Computed values

Q: What does r2SCAN meta-GGA give for a substitutional Se impurity at the Te site (SeTe) (next to 2 Bi, 3 In and 1 Sb) in monoclinic Bi1 In2 Sb1 Te4 in P2/m (1 out of 16) (remark: doubtful: the cells may differ in a second way, such as a distortion that only some of them made, so their differences needn't come from the stated change)?
A: The substitution energy E_sub is -0.27 eV.

Task: estimate the HSE06 hybrid DFT result for a substitutional Sc impurity at the Ti site (ScTi) in monoclinic Bi4 Ti1 in C2/c (1 out of 6).
Answer: substitution energy E_sub -0.04 eV

Task: estimate the r²SCAN+SOC result for a substitutional Sc impurity at the Ta site (ScTa) (site 2 of 3) in trigonal Al2 C4 Ta5 Ti1 in P-3m1 (1 out of 20) (remark: doubtful: it includes the strain energy of another functional's geometry).
Answer: substitution energy E_sub -0.19 eV

Q: What does r²SCAN+D3(BJ) give for a substitutional Pt impurity at the Mg site (PtMg) in cubic magnesium nitride (1 out of 24)?
A: The substitution energy E_sub is 4.04 eV.

Task: estimate the DFT (PBEsol) result for a substitutional Ag impurity at the Bi site (AgBi) in rhombohedral bismuth ferrite in R3c (1 out of 6).
Answer: substitution energy E_sub 2.85 eV

Q: What does HSE06 hybrid DFT give for a substitutional Se impurity at the Cl site (SeCl) in a sheet of Cl4 O1 Ru1 Tl1 (1 out of 16) (remark: doubtful: it includes the strain energy of another functional's geometry)?
A: The substitution energy E_sub is 0.73 eV.

Q: What does PET-OMat-S (machine-learned potential) give for Ru substituting for Sn in ilmenite CdSnO3 in R-3 (1 in 8)?
A: The substitution energy E_sub is 2.62 eV.

Task: estimate the r²SCAN+rVV10 result for Cu substituting for Ni (site 3 of 3) in CoPdNi6 in Cmmm (1 in 24) (remark: doubtful: it includes the strain energy of another functional's geometry).
Answer: substitution energy E_sub 0.24 eV

Q: What does r2SCAN meta-GGA give for a substitutional Pt impurity at the Au site (PtAu) in A15 Ta3Au in Pm-3n (1 out of 8)?
A: The substitution energy E_sub is -1.61 eV.

Task: estimate the r²SCAN+rVV10 result for a substitutional Si impurity at the Ge site (SiGe) (6-fold site) in monoclinic CaGe2O5 (1 out of 8).
Answer: substitution energy E_sub -2.93 eV

Q: What does rVV10 give for a substitutional Al impurity at the Sn site (AlSn) (site 1 of 2) in monoclinic Se8 Sn3 Zr1 in P2/m (1 out of 9)?
A: The substitution energy E_sub is -0.62 eV.

Task: estimate the PET-OMat-S (machine-learned potential) result for Cu substituting for Ru in Ru3Ir in P63/mmc (1 in 18).
Answer: substitution energy E_sub 0.89 eV